NiTaO4 [I-4m2] | PET-OMat-S (machine-learned potential) (remark: doubtful: it relaxed to a cell whose proportions differ from the given one's by over 8%) | volume: 12 Å³ per atom
K4H2ClBr [P2/m], +1.5% biaxial strain in the (001) plane | DFT (PBEsol) (remark: without LO-TO splitting) | top optical phonon: 585 cm⁻¹